First-principles data

crystal & symmetry & case & method & remark & result \\
\hline
PtGeSe (010) & Pca2₁ & Se-terminated, with Pt beneath & r²SCAN & - & occupied surface-state level above the bulk VBM 0.18 eV; isotropic part of the surface stress tensor (positive for tension) 1.4 N/m \\
Y₃AsO₆ (110) & Cmc2₁ & Y-terminated, with O beneath, from the bulk band edges & r²SCAN & - & electron affinity (EA) 1.78 eV \\
Pd₅Ca (101̄1) & P6/mmm & terminated by half a layer of Pd, with CaPd₂ beneath & r²SCAN & - & electron work function 4.26 eV \\
Mn3CrS6 & R-3 & (0001) surface, ending in half a plane of Cr over 3 S & r²SCAN & - & outward shift δz of outer Cr atoms with respect to mid-slab -0.35 angstrom \\
PdMnTeO₆ (0001) & P3̄1c & terminated by half a layer of Mn, with 3 O beneath, from the bulk band edges & HSE06 & - & E_vac − E_VBM 7.09 eV \\
Zr3GaN & Cmcm & (001) surface, ending in ZrGa over Zr & r²SCAN & - & electron work function 3.89 eV \\
ordered Ba₁.₅Sr₀.₅ZnWO₆ & R3m & H in an interstitial position & r2SCAN with HSE06 band edges & further charges may be stable & zero-phonon line energy E_ZPL for capture of a hole by the defect with charge 0 3.66 eV; relaxation energy for hole capture in charge state 0 0.98 eV; average phonon energy for hole capture in charge state 0 74 meV; lower bound on the electron–phonon coupling strength (Huang–Rhys S) for hole capture at defect charge 0 13.2; classical barrier height Eb for nonradiative h⁺ capture at q = 0 1.83 eV; free-to-bound emission peak (radiative hole capture, initial q = 0) 2.68 eV \\
LiCa2C3H & P4/mbm & H vacancy & r2SCAN with HSE06 band edges & - & charge-state transition level (1+/0) referenced to the VBM 0.45 eV; charge-state transition level (1+/0) under the CBM 1.54 eV; charge-state transition level (0/1-) referenced to the VBM 1.35 eV; charge-state transition level (0/1-) under the CBM 0.65 eV \\